| Crystal | Symmetry | Case | Method | Remark | Result |
|---|---|---|---|---|---|
| gas-phase dissociation nPrSH → CH3CH2CHSH + H | - | parent molecule: 1-propanethiol | r²SCAN-D4//ωB97X-D3(BJ) | not checked against measurements | bond dissociation energy at 0 K 3.73 eV |
| Si-site Ru at the (110) twin boundary in NiSi (MnP structure type) | - | solute coverage of one atom per 0.68 nm² | r²SCAN | not checked against measurements; a lower, rearranged form isn't counted; the fracture surfaces are metastable | Δ(2γ_int) per solute atom in the Rice-Wang model, solute at its most stable site on either fracture surface (negative = embrittling) -0.81 eV; change in ideal work of separation per area, solute in its most stable free-surface site on either side -0.19 J m⁻²; E_seg^FS (substitutional in bulk NiSi → lowest-energy site on either fracture surface, negative = bound) -2.01 eV |
| free-standing (001)-oriented anatase TiO₂ film (I41/amd, 6 cation layers thick) | - | 2×2 slab, coverage of 3 NH₃ per 57 Å² on each face | r²SCAN+rVV10 | the same calculation in HSE06 missed its lab check; sensitive to the arrangement of H; the k-mesh can miss a band edge | ionisation energy from the bulk band edge (face with the higher vacuum level) 5.59 eV; bulk-referenced IP of the surface with the lower vacuum energy 5.02 eV |
| molecular H₂ interstitial defect in amorphous InZnO (In/Zn = 5/1) | - | - | HISS | a learned potential made the glass; not checked against measurements | SD of min. single-hop barrier over void-adjacent sites (H₂ → metal-bound H + OH, charge 0) 0.26 eV; σ of the lowest single-hop migration energy E_m of H₂ over void-adjacent sites (q = 0) 0.51 eV |
| (101)-oriented α-cristobalite SiO₂ with a single-silanol surface concentration of 4.9 × 10¹⁴ cm⁻² | - | C atom (in C9H17N2O3Zr; bonded to 2 H, N and O) of the adsorbed product of the step O-Zr(C5H5)(NMe2)2* + O3 → O-Zr(C5H5)(NMe2)(NMeCH2-OOOH)* (earlier: ZrCp(NMe2)3 binds at O-H and loses NMe2 as HNMe2), adsorbate coverage of 0.61 per nm² | r²SCAN+rVV10 | the product may have lower forms | r(C-H) 1.10 Å; r(C-N) 1.42 Å; r(C-O) 1.45 Å; Δz above the uppermost heavy atom of the adsorbate-free surface 1.4 Å |
| cobalt | P6₃/mmc, No. 194 | brittle cleavage on a (0001) plane containing an interstitial hydrogen layer, Γ_H = 4.78 nm⁻² (1 per 4 primitive 2D cells), cell charge q = 0, cleavage between atomic planes spaced by 1.98 Å, pre-cleavage state with H in the host | GGA-PBEsol | - | partial charge on hydrogen from Bader analysis -0.26 e; shortest H-Co interatomic distance 1.768 Å; μ(H) 0.02 μ_B; out-of-plane expansion at the sheet 0.04 Å |
| SiMe3Cl adsorbed on aminated monoclinic HfO2(001), with 3.8 bridging NH2 and 3.8 bridging OH per nm² | - | not dissociated, surface concentration 0.95E14 cm-2 | r²SCAN+rVV10 | the surface is metastable, as it has a lower form; at best metastable, as a reacted form is lower in r2SCAN+rVV10 | slab deformation energy 0.02 eV; E(adsorbate in adsorbed geometry) − E(relaxed free adsorbate) 0.02 eV; interaction energy between the distorted adsorbate and distorted surface -0.58 eV; nonlocal dispersion contribution to the adsorption energy -0.35 eV |
| *CH₃C(C)C(CH)CH₃ → *CH₃C(C)C(C)CH₃ + *H over Ru(10-11) | - | - | rev-vdW-DF2 | this method missed its lab check | barrier height from the adsorbed reactant to the transition state 0.43 eV |